When the gas-phase ligand exchange Hf(N(CH3)2)3Cp + Al(CH3)3 → Hf(N(CH3)2)2(CH3)Cp + Al(N(CH3)2)(CH3)2 is calculated with transition-state theory with Eckart tunneling on ωB97M-V//ωB97X-D3(BJ) (remark: not checked against measurements; part of the path wasn't followed, so the barrier may be higher; overstated, as the saddle lies below the reactants), the high-pressure-limit log₁₀(reaction efficiency per collision) at 100 °C is -4.5, the high-pressure-limit log₁₀(reaction efficiency per collision) at 200 °C is -5.0, the high-pressure-limit log₁₀(reaction efficiency per collision) at 300 °C is -5.3 and the high-pressure-limit log₁₀(reaction efficiency per collision) at 400 °C is -5.4.
We ran transition-state theory with Eckart tunneling on ωB97M-V//ωB97X-D3(BJ) on the gas-phase reaction of VOCl₃ with HN(CH₃)₂ giving VO(N(CH₃)₂)Cl₂ and HCl (remark: this method missed its lab check on rates) and found that its high-pressure-limit log₁₀(reaction efficiency per collision) at 100 °C is -10.2, its high-pressure-limit log₁₀(reaction efficiency per collision) at 200 °C is -9.1, its high-pressure-limit log₁₀(reaction efficiency per collision) at 300 °C is -8.4 and its high-pressure-limit log₁₀(reaction efficiency per collision) at 400 °C is -7.9.
We ran transition-state theory with Eckart tunneling on ωB97M-V//ωB97X-D3(BJ) on the gas-phase ligand exchange SnH2Cl2 + BH3 → SnH3Cl + BH2Cl (remark: not checked against measurements; overstated, as the saddle lies below the reactants) and found that its high-pressure-limit log₁₀(reaction efficiency per collision) at 100 °C is -4.9, its high-pressure-limit log₁₀(reaction efficiency per collision) at 200 °C is -4.7, its high-pressure-limit log₁₀(reaction efficiency per collision) at 300 °C is -4.6 and its high-pressure-limit log₁₀(reaction efficiency per collision) at 400 °C is -4.5.
We ran transition-state theory with Eckart tunneling on ωB97M-V//ωB97X-D3(BJ) on the gas-phase protolysis VCl4 + H2O2 → V(OOH)Cl3 + HCl (remark: this method missed its lab check on rates) and found that its high-pressure-limit log₁₀(reaction efficiency per collision) at 100 °C is -8.3, its high-pressure-limit log₁₀(reaction efficiency per collision) at 200 °C is -7.6, its high-pressure-limit log₁₀(reaction efficiency per collision) at 300 °C is -7.1 and its high-pressure-limit log₁₀(reaction efficiency per collision) at 400 °C is -6.7.
We ran transition-state theory with Eckart tunneling on ωB97M-V//ωB97X-D3(BJ) on the gas-phase ligand exchange PtH2(CH3)Cp + SiH4 → PtH3Cp + SiH3CH3 (remark: not checked against measurements; part of the path wasn't followed, so the barrier may be higher; a far lower saddle may exist) and found that its high-pressure-limit log₁₀(reaction efficiency per collision) at 100 °C is -30.0, its high-pressure-limit log₁₀(reaction efficiency per collision) at 200 °C is -24.7, its high-pressure-limit log₁₀(reaction efficiency per collision) at 300 °C is -21.1 and its high-pressure-limit log₁₀(reaction efficiency per collision) at 400 °C is -18.6.
We ran transition-state theory with Eckart tunneling on ωB97M-V//ωB97X-D3(BJ) (ωB97X-V for some structures) on the gas-phase insertion RuCl2(CO)3 + SiF2 → Ru(SiClF2)Cl(CO)3 (remark: this method missed its lab check on rates; in ωB97M-V at 300 °C it's limited by collisions, so only an upper bound; part of the path wasn't followed, so the barrier may be higher; overstated, as the saddle lies below the reactants; may be far slower at low pressure) and found that its high-pressure-limit log₁₀(reaction efficiency per collision) at 100 °C is 0.0, its high-pressure-limit log₁₀(reaction efficiency per collision) at 200 °C is 0.0, its high-pressure-limit log₁₀(reaction efficiency per collision) at 300 °C is 0.0 and its high-pressure-limit log₁₀(reaction efficiency per collision) at 400 °C is 0.0.
When the gas-phase protolysis Al(CH₃CH(CH₃)O)(CH₃)₂ + HBr → Al(CH₃CH(CH₃)O)(CH₃)Br + CH₄ is calculated with transition-state theory with Eckart tunneling on ωB97M-V//ωB97X-D3(BJ) (remark: this method missed its lab check on rates), the high-pressure-limit log₁₀(reaction efficiency per collision) at 100 °C is -6.1, the high-pressure-limit log₁₀(reaction efficiency per collision) at 200 °C is -5.8, the high-pressure-limit log₁₀(reaction efficiency per collision) at 300 °C is -5.5 and the high-pressure-limit log₁₀(reaction efficiency per collision) at 400 °C is -5.3.
We ran transition-state theory with Eckart tunneling on ωB97M-V//ωB97X-D3(BJ) on the gas-phase protolysis Pt(CH3)Cp(OH)2 + H2O → PtCp(OH)3 + CH4 (remark: this method missed its lab check on rates) and found that its high-pressure-limit log₁₀(reaction efficiency per collision) at 100 °C is -32.7, its high-pressure-limit log₁₀(reaction efficiency per collision) at 200 °C is -26.9, its high-pressure-limit log₁₀(reaction efficiency per collision) at 300 °C is -23.1 and its high-pressure-limit log₁₀(reaction efficiency per collision) at 400 °C is -20.4.
When the gas-phase oxidative addition Rh(acac)(cod) + N2H4 → Rh(acac)(NH2)2(cod) (acac: acetylacetonate, cod: 1,5-cyclooctadiene) is calculated with transition-state theory with Eckart tunneling on ωB97M-V//ωB97X-D3(BJ) (remark: this method missed its lab check on rates; spin-contaminated; may be far slower at low pressure), the high-pressure-limit log₁₀(reaction efficiency per collision) at 100 °C is -35.3, the high-pressure-limit log₁₀(reaction efficiency per collision) at 200 °C is -29.0, the high-pressure-limit log₁₀(reaction efficiency per collision) at 300 °C is -24.8 and the high-pressure-limit log₁₀(reaction efficiency per collision) at 400 °C is -21.9.
We ran transition-state theory with Eckart tunneling on ωB97M-V//ωB97X-D3(BJ) on the bimolecular gas-phase exchange ScBr₃ + SiH₂I₂ → ScBr₂I + SiH₂BrI (remark: not checked against measurements) and found that its high-pressure-limit log₁₀(reaction efficiency per collision) at 100 °C is -8.2, its high-pressure-limit log₁₀(reaction efficiency per collision) at 200 °C is -7.7, its high-pressure-limit log₁₀(reaction efficiency per collision) at 300 °C is -7.4 and its high-pressure-limit log₁₀(reaction efficiency per collision) at 400 °C is -7.1.
When the gas-phase protolysis WF3I3 + HI → WF2I4 + HF is calculated with transition-state theory with Eckart tunneling on ωB97M-V//ωB97X-D3(BJ) (remark: this method missed its lab check on rates), the high-pressure-limit log₁₀(reaction efficiency per collision) at 100 °C is -16.1, the high-pressure-limit log₁₀(reaction efficiency per collision) at 200 °C is -13.8, the high-pressure-limit log₁₀(reaction efficiency per collision) at 300 °C is -12.2 and the high-pressure-limit log₁₀(reaction efficiency per collision) at 400 °C is -11.1.
We ran transition-state theory with Eckart tunneling on ωB97M-V//ωB97X-D3(BJ) on the gas-phase abstraction Sc(Me-amd)3 + CH3 → Sc(CH3NC(CH3)NCH2)(Me-amd)2 + CH4 (Me-amd: N,N'-dimethylacetamidinate) (remark: not checked against measurements) and found that its high-pressure-limit log₁₀(reaction efficiency per collision) at 100 °C is -7.6, its high-pressure-limit log₁₀(reaction efficiency per collision) at 200 °C is -7.0, its high-pressure-limit log₁₀(reaction efficiency per collision) at 300 °C is -6.5 and its high-pressure-limit log₁₀(reaction efficiency per collision) at 400 °C is -6.1.